Task: estimate the G0W0 from r2SCAN result for Cs₂NaAsBr₆ [Fm3̄m, No. 225].
Answer: calculated G₀W₀ QP energy gap taken as input to the ionization rates 4.16 eV, fast impact ionisation onset E_onset for holes (G₀W₀) 9.8 eV and one-shot GW lifetime of electrons 15 eV above the bottom of the conduction band 1.36 fs